Simulation summary

At the ωB97M-V/C-PCM//B3LYP-D4 with no outer waters level, the aqueous equilibrium [Cd(C2O4)(H2O)4] + C2O4²⁻ ⇌ [Cd(C2O4)2(H2O)2]²⁻ + 2 H2O (ligand, in any protonation state: oxalate) (remark: the same calculation in ωB97M-V/SMD missed its lab check) shows a binding constant expressed as log10 K at 25 °C of 13.9. According to PBE0-D3(BJ)/SMD//B3LYP-D4 with no outer waters, the reaction of aqueous Au(C3H4N2)(OH) with C3H3N2⁻ to form Au(C3H3N2)2⁻ and H2O (ligand, in any protonation state: pyrazole) (remark: the same calculation in ωB97M-V/SMD missed its lab check; the method's mean absolute error on like measurements is 10.0 log units) has a binding constant expressed as log10 K at 25 °C of 13.5. According to PBE0-D3(BJ)/SMD//B3LYP-D4 with 12 explicit outer waters, the aqueous equilibrium [Hg(C2O4)(H2O)3] + C2O4²⁻ ⇌ [Hg(C2O4)2(H2O)3]²⁻ (ligand, in any protonation state: oxalate) (remark: the same calculation in ωB97M-V/SMD missed its lab check; the method's mean absolute error on like measurements is 3.3 log units) has a binding constant expressed as log10 K at 25 °C of 2.1. According to PBE0-D3(BJ)/SMD//B3LYP-D4 with 12 explicit outer waters, the conversion of [Sr(H2O)9]²⁺ to [SrBr(H2O)7]⁺ in water by uptake of one Br⁻ ion and loss of 2 H2O (remark: the same calculation in ωB97M-V/SMD missed its lab check; the method's mean absolute error on like measurements is 3.3 log units) has a binding constant expressed as log10 K at 25 °C of 0.8. At the PBE0-D3(BJ)/SMD//B3LYP-D4 with 12 explicit outer waters level, the reaction of aqueous Cu(C6H4N3)(H2O) with C6H4N3⁻ to form Cu(C6H4N3)2⁻ and H2O (ligand, in any protonation state: benzotriazole) (remark: the same calculation in ωB97M-V/SMD missed its lab check; the method's mean absolute error on like measurements is 3.3 log units) shows a binding constant expressed as log10 K at 25 °C of 6.6. According to r2SCAN-D4/SMD//B3LYP-D4 with no outer waters, the complex formation step NH3 + [Rh(H2O)6]³⁺ ⇌ [Rh(NH3)(H2O)5]³⁺ + H2O in aqueous medium (remark: the same calculation in ωB97M-V/SMD missed its lab check; the method's mean absolute error on like measurements is 10.1 log units) has a binding constant expressed as log10 K at 25 °C of 14.7. At the ωB97M-V/SMD//B3LYP-D4 with no outer waters level, the formation of [V(C2O4)(H2O)4]⁺ from [V(H2O)6]³⁺ and C2O4²⁻ in aqueous solution with release of 2 H2O (ligand, in any protonation state: oxalate) (remark: this method missed its lab check; the method's mean absolute error on like measurements is 9.3 log units) shows a binding constant expressed as log10 K at 25 °C of 24.7 and a standard molar Gibbs energy of reaction at 25 °C of -141.3 kJ mol⁻¹. According to r2SCAN-D4/SMD//B3LYP-D4 with no outer waters, the aqueous equilibrium [Pd(SO4)(H2O)3] + SO4²⁻ ⇌ [Pd(SO4)2(H2O)2]²⁻ + H2O (ligand, in any protonation state: sulfate) (remark: the same calculation in ωB97M-V/SMD missed its lab check; the method's mean absolute error on like measurements is 10.1 log units) has a binding constant expressed as log10 K at 25 °C of 11.6. According to r2SCAN-D4/SMD//B3LYP-D4 with no outer waters, [FeI(H2O)5]²⁺ + I⁻ = [FeI2(H2O)4]⁺ + H2O in aqueous solution (remark: the same calculation in ωB97M-V/SMD missed its lab check; the method's mean absolute error on like measurements is 10.1 log units) has a binding constant expressed as log10 K at 25 °C of 7.0. At the ωB97M-V/SMD//B3LYP-D4 with no outer waters level, Cd(H2PO4)(H2O)5+ + H2PO4- = Cd(H2PO4)2(H2O)4 + H2O (aqueous) (ligand, in any protonation state: phosphate) (remark: this method missed its lab check; the method's mean absolute error on like measurements is 9.3 log units) shows a binding constant expressed as log10 K at 25 °C of 7.2 and a standard molar Gibbs energy of reaction at 25 °C of -40.9 kJ mol⁻¹. At the ωB97M-V/SMD//B3LYP-D4 with 12 explicit outer waters plus a DLPNO-CCSD(T) correction found without them level, the replacement of H2O in [GeF2(H2O)] by F⁻ to form [GeF3]⁻ in aqueous solution (remark: the same calculation in ωB97M-V/SMD missed its lab check; the method's mean absolute error on like measurements is 2.3 log units) shows a binding constant expressed as log10 K at 25 °C of 3.9. At the ωB97M-V/C-PCM//B3LYP-D4 with no outer waters level, the aqueous equilibrium [Ce(H2O)8]³⁺ + C4H4O5²⁻ ⇌ [Ce(C4H4O5)(H2O)6]⁺ + 2 H2O (ligand, in any protonation state: L-malate) (remark: the same calculation in ωB97M-V/SMD missed its lab check) shows a binding constant expressed as log10 K at 25 °C of 26.6.